First-principles data

| formula | system | theory | remark | n-type Schottky barrier with polarisation pointing away from the interface [eV] | electron barrier Φe at the interface with positive bound polarization charge [eV] | EF − EV at the interface that the polarisation points away from [eV] | hole Schottky barrier height with polarization pointing toward the interface [eV] |
|---|---|---|---|---|---|---|---|
| (001)-oriented polar orthorhombic Hf0.5Zr0.5O2 (space group Pca2_1) between short-circuited (110)-oriented molybdenum electrodes | 8 cation planes thick, ordered alloy, bcc Mo strained to fit the film, abrupt single-domain model, polarization counted from cubic fluorite, with W in place of all the outermost cations and 1 O added for each outermost cation at its top interface, polarized away from the top interface | PBEsol on r2SCAN+rVV10 geometries | the same calculation in HSE06 missed its lab check; the film became distorted at an interface | 1.92 | 1.22 | 2.14 | 2.84 |